an O vacancy near the interface of amorphous HfO2 on monolayer WS2, 1.1 Å into the amorphous HfO2 from interface 1; HSE06+D3(BJ) (remark: one site in one model; one charge is only metastable; the defect moves or rebonds away from this site; a lower structure may be missing; this method missed its lab check); +2/+1 transition energy above the valence-band top of single-layer WS₂: 3.50 eV